Sr₃Al₂O₆ [#139], element: O | r2SCAN meta-GGA | avg. screening shift (O 1s) 2.07 eV
Ti₃IrO [#63], element: O | r2SCAN meta-GGA | avg. screening shift (O 1s) 0.57 eV
gamma-Fe₂SiO₄ | r2SCAN meta-GGA | avg. screening shift (O 1s) 1.70 eV